{"compound": "MoO2(CH3)Cl adsorbed on Mo(111)", "method": "rev-vdW-DF2", "remark": "some starts fell apart, so it may be short-lived", "d_Mo–Cl of the adsorbed species [Å]": 2.57, "d_Mo–O of the adsorbed species [Å]": 2.04}